Simulation summary

compound	space group	method	result
NdErSe3	Cmcm	r2SCAN+rVV10	electron effective mass for density of states calculations 0.60 m_e; N_C (300 K) 1.2e+19 cm⁻³; energy separation to the next conduction band 0.71 eV; hole effective mass 0.60 m_e; valence band DOS mass 0.70 m_e; VB effective density of states at 300 K 1.5e+19 cm⁻³
Sr2MnBr6	P2_1/c	r2SCAN+U+rVV10	hole effective mass at 7° from the c* axis 3.3 m_e; hole effective mass at 7 degrees from the crystallographic a direction 25 m_e
calcium pyroniobate (Ca2Nb2O7)	C2/m	r2SCAN	mean Ca Bader volume 12.3 Å3; mean Nb Bader volume 10.8 Å3; mean O Bader volume 18.5 Å3
RbCaAs	P4/nmm	r2SCAN+rVV10 shifted to the HSE06 gap	long-wavelength limit of the optical refractive index n_∞ 2.36; high-frequency dielectric constant 5.55; real part of the complex refractive index at 589 nm 2.67; long-wavelength Δn 0.022; Δn at 589 nm 0.018; threshold energy for direct absorption of 1 per micrometer 2.42 eV
wurtz-stannite Cu2HgSiSe4	-	r2SCAN	B_0 66 GPa
Ca5Ir	Pnma	r2SCAN	shear modulus of elasticity 15.5 GPa; E 38.7 GPa; Poisson's ratio σ 0.25; density ρ 3.19 g/cm³; bulk modulus 24.9 GPa; universal anisotropy index A^U 0.43
Y5IrCu4	P4/mmm	r2SCAN	Y–Ir nearest-neighbor distance 2.96 angstrom; Y–Cu nearest-neighbor distance 2.99 angstrom
La2Ga4O9	Pbam	r2SCAN	band gap pressure coefficient 53.3 meV/GPa; theoretical volume deformation potential of the band gap a_V -6.33 eV; theoretical derivative of the smallest direct gap with respect to ln V -6.56 eV; bulk modulus 119 GPa
SrB2Se6	Cmce	r2SCAN with spin–orbit coupling	VB spin splitting 0.00 meV; valence-band spin-splitting coefficient α 0.00 eV Å; SOC-induced conduction-band spin splitting 0.00 meV; conduction-band spin-splitting coefficient α 0.00 eV Å
Sc3AlB4	Pmmm	r2SCAN	electric field gradient V_zz at Al -0.21 ×10²¹ V/m²; Al-site field-gradient asymmetry parameter 0.70; Al quadrupolar coupling constant C_Q (absolute value) 0.753 MHz; highest Al NQR frequency 0.209 MHz
K2Ca(TeO3)2	R-3m	r2SCAN shifted to the HSE06 gap	long-wavelength limit of the optical refractive index n_∞ 1.79; high-frequency dielectric constant 3.22; real part of the complex refractive index at 589 nm 1.83; long-wavelength Δn 0.162; Δn at 589 nm 0.181; V-number 29
La3Pt5Si	Imma	r2SCAN	theoretical band gap with SOC 0.00 eV
La2Co2Rh3B4	Fmmm	r2SCAN	formation energy from the elements -0.6 eV/atom
BaCu2ZrSe4	I222	HSE06	theoretical minimum vertical gap between the valence and conduction bands 2.02 eV; theoretical band gap with SOC 1.79 eV
Cs8Ga11	R-3c	r2SCAN	net spin moment 0.1 μB/atom
La4SbPTe2	P2/m	r2SCAN+rVV10	unscreened Drude plasma frequency ħω_p 3.27 eV; unscreened plasma energy (minimum over polarisation directions) 3.08 eV; energy of the lowest-lying plasmon 1.32 eV; width of the transparency window above the plasmon 0.00 eV; solar absorptance of an opaque sample 64 %; luminous transmittance of a 10 nm thick film 55 %
C3H16F7N	P6_3	r2SCAN+rVV10	effective mass of electrons 0.80 m_e
La3Si5	P-62c	r2SCAN	mean La Bader volume 23.3 Å3; mean Si Bader volume 23.8 Å3
Ba5Pt2AlO11	Pnma	r2SCAN	mean Ba Bader volume 23.5 Å3; mean Pt Bader volume 11.8 Å3; mean Al Bader volume 3.4 Å3; mean O Bader volume 14.4 Å3
SrUO2(TeO3)2	C2/m	r2SCAN+rVV10	electric field gradient V_zz at Sr 9.60 ×10²¹ V/m²; Sr-site field-gradient asymmetry parameter 0.77; Sr quadrupolar coupling constant C_Q (absolute value) 70.8 MHz; highest Sr NQR frequency 11.2 MHz; electric field gradient V_zz at U 90.8 ×10²¹ V/m²; U-site field-gradient asymmetry parameter 0.13
UNp2O6	Immm	r2SCAN+U	Np–O nearest-neighbor distance 2.35 angstrom; U–O nearest-neighbor distance 2.36 angstrom
RbMgInBi2	I-4m2	HSE06	theoretical band gap with SOC 0.06 eV
Y2Cu3Zn2	C2/m	r2SCAN	C11 108 GPa; C12 73.7 GPa; C13 51.4 GPa; C22 117 GPa; C23 73.8 GPa; C33 143 GPa
Sr8Mg	I4/mmm	r2SCAN	net spin moment 0.0 μB/atom